Crystal; Case; Method; Remark; ΔΔE_TS (covered − clean, each vs. gas phase) [eV]
the reaction Ru(CH2CHCHCH2)(CO)3* → Ru(CH2CHCHCH2)(CO)2* + CO* on Ru(0001) precovered with 7.5 NH per nm²; 1.59 nm² cell; r2SCAN+rVV10//rev-vdW-DF2; "the same calculation in rev-vdW-DF2 missed its lab check on clean surfaces' barriers; the layer has a lower arrangement that the search missed; it binds differently on the clean surface"; 0.89